DFT results

Mo2WS3Se3, two-dimensional (2D) nanosheet; PBEsol (remark: doubtful: the cell and its end members may not have kept one structure); mixing enthalpy ΔH_mix with respect to WSSe and MoSSe in the same 2D structure: -1.989 meV atom⁻¹
MoW2S3Se3, two-dimensional (2D) nanosheet; GFN1-xTB (tight binding) (remark: doubtful: the cell and its end members may not have kept one structure); mixing enthalpy ΔH_mix with respect to WSSe and MoSSe in the same 2D structure: -0.902 meV atom⁻¹
ordered Mo0.5W0.5SSe, two-dimensional (2D) nanosheet; GFN1-xTB (tight binding) (remark: doubtful: the cell and its end members may not have kept one structure); mixing enthalpy ΔH_mix with respect to WSSe and MoSSe in the same 2D structure: -2.293 meV atom⁻¹